{"formula": "Ga₂In₂SSe₃", "sg": "Pm", "case": "(001)-plane biaxial strain: -3.6%, cell clamped out of plane", "xc": "r2SCAN+D3(BJ)", "hole mass (harmonic mean over directions) [m_e]": 0.347, "energy relative to the unstrained cell [meV/atom]": 25.72, "mean in-plane stress, positive in tension [GPa]": -4.616}
{"formula": "Cd₄Mg₄S₇Se", "sg": "P3m1", "case": "keeping the Mg₄Zn₄S₇Se lattice", "xc": "r2SCAN", "hole mass (harmonic mean over directions) [m_e]": 0.633}
{"formula": "Mg₂PbTe₄Zn", "sg": "Pm", "xc": "GLLB-SC", "remark": "doubtful", "hole mass (harmonic mean over directions) [m_e]": 0.415}
{"formula": "Ge₄SeTe₃", "sg": "Cm", "xc": "SCAN", "hole mass (harmonic mean over directions) [m_e]": 0.215}
{"formula": "beryllium oxide", "sg": "P4₂/mnm", "xc": "PBEsol", "hole mass (harmonic mean over directions) [m_e]": 1.190, "median energy of the optical transitions [eV]": 13.69}
{"formula": "C₁₁H₂₄Cl₆In₂Te₂", "sg": "P1̄", "xc": "rVV10", "hole mass (harmonic mean over directions) [m_e]": 3.149}
{"formula": "Ba₂CaSrTe₄", "sg": "P2/m", "xc": "SCAN", "hole mass (harmonic mean over directions) [m_e]": 0.413}
{"formula": "C₂H₁₀BN", "sg": "P2₁/c", "xc": "r2SCAN+D3(BJ)", "remark": "doubtful", "hole mass (harmonic mean over directions) [m_e]": 2.872}